Simulation summary

We ran PET-OMAD-S (machine-learned potential) on HfZr2NbN4 (space group Cmmm) (+0.75% biaxial strain in the (001) plane) and found that its volume is 11 Å³/atom.
We ran r²SCAN on CaPbZr2O6 (space group P4/mmm) and found that its volume is 14 Å³/atom.